{"formula": "adsorbate-free Ru(0001) against model SiOCH (methylated a-SiO2, 2.8 Si-bound CH3 and 1.4 OH per square nanometre)", "case": "initial uptake of (benzene)(1,3-cyclohexadiene)ruthenium after the inhibitor acetylacetone (enol) (100 Pa; a layer with a one-molecule gap in each cell wherever it stays), partial pressure of the precursor: 10 Pa", "xc": "transition-state theory on optB88-vdW//r2SCAN+rVV10 (no better than guessing on published processes)", "remark": "r2SCAN+rVV10 missed its lab check on sticking probabilities; first steps on ideal surfaces, not a film's selectivity; one patch of a glass that a learned potential made; the limits are for a further step that takes 1 s or no time; the slab may have a lower form; this approach missed its lab check on selectivity; uptake on Ru(0001) is rough; uptake on SiOCH may be too low", "lower bound on the uptake rate on Ru(0001) relative to that on SiOCH at 150 °C, as log10": 7.0, "lower bound on the uptake rate on Ru(0001) relative to that on SiOCH at 250 °C, as log10": 3.9, "lower bound on the uptake rate on Ru(0001) relative to that on SiOCH at 350 °C, as log10": 2.9, "upper limit of log10 of the uptake rate on Ru(0001) over that on SiOCH at 150 °C": 9.7, "upper limit of log10 of the uptake rate on Ru(0001) over that on SiOCH at 250 °C": 11.8, "upper limit of log10 of the uptake rate on Ru(0001) over that on SiOCH at 350 °C": 13.1}